Within DFT-r2SCAN, Pd4Pt5Sn4 (space group I4/m) is found to have a field gradient Vzz (Pd) of 3.61 ×10²¹ V/m², a field gradient's asymmetry (Pd) of 0.44, a quadrupole coupling size (Pd) of 57.6 MHz, a highest NQR line (Pd) of 16.7 MHz, a field gradient Vzz (Sn) of -9.74 ×10²¹ V/m² and a field gradient's asymmetry (Sn) of 0.93.

Within r2SCAN+rVV10, CsRb2CuO2 (space group I4/mmm) is found to have a field gradient Vzz (Cs) of 11.7 ×10²¹ V/m², a field gradient's asymmetry (Cs) of 0.00, a quadrupole coupling size (Cs) of 0.973 MHz, a highest NQR line (Cs) of 0.209 MHz, a field gradient Vzz (Rb) of 5.17 ×10²¹ V/m² and a field gradient's asymmetry (Rb) of 0.00.

Ni5CuGa3 (space group P6_3/mcm) was studied in DFT-r2SCAN, where its field gradient Vzz (Cu) equals -1.78 ×10²¹ V/m², its field gradient's asymmetry (Cu) equals 0.00, its quadrupole coupling size (Cu) equals 9.48 MHz, its highest NQR line (Cu) equals 4.74 MHz, its field gradient Vzz (Ga) equals 5.06 ×10²¹ V/m² and its field gradient's asymmetry (Ga) equals 0.46.

Na2BiAsTe4 (space group P2/m) was studied in r2SCAN+rVV10, where its field gradient Vzz (Bi) equals 4.09 ×10²¹ V/m², its field gradient's asymmetry (Bi) equals 0.60, its quadrupole coupling size (Bi) equals 41.7 MHz, its highest NQR line (Bi) equals 6.75 MHz, its field gradient Vzz (As) equals -1.30 ×10²¹ V/m² and its field gradient's asymmetry (As) equals 0.13.

FeOF (iron oxyfluoride) (space group P2_1/c) was studied in r2SCAN+U, where its field gradient Vzz (Fe) equals -2.90 ×10²¹ V/m², its field gradient's asymmetry (Fe) equals 0.49, its field gradient Vzz (O) equals -5.65 ×10²¹ V/m², its field gradient's asymmetry (O) equals 0.57, its quadrupole coupling size (O) equals 3.50 MHz and its highest NQR line (O) equals 0.994 MHz.

Within DFT-r2SCAN, ZrCu6Al6 (space group Immm) is found to have a field gradient Vzz (Zr) of -1.02 ×10²¹ V/m², a field gradient's asymmetry (Zr) of 0.36, a quadrupole coupling size (Zr) of 4.35 MHz and a highest NQR line (Zr) of 1.28 MHz.

LiAgF2 (space group C2/m) was studied in DFT-r2SCAN, where its field gradient Vzz (Li) equals 0.03 ×10²¹ V/m², its field gradient's asymmetry (Li) equals 0.76, its quadrupole coupling size (Li) equals 0.029 MHz, its highest NQR line (Li) equals 0.016 MHz, its field gradient Vzz (Ag) equals -14.2 ×10²¹ V/m² and its field gradient's asymmetry (Ag) equals 0.30.

Within DFT-r2SCAN, MgNiCu4Zn2 (space group P4/mmm) is found to have a field gradient Vzz (Mg) of 0.21 ×10²¹ V/m², a field gradient's asymmetry (Mg) of 0.00, a quadrupole coupling size (Mg) of 1.01 MHz, a highest NQR line (Mg) of 0.302 MHz, a field gradient Vzz (Ni) of -1.60 ×10²¹ V/m² and a field gradient's asymmetry (Ni) of 0.00.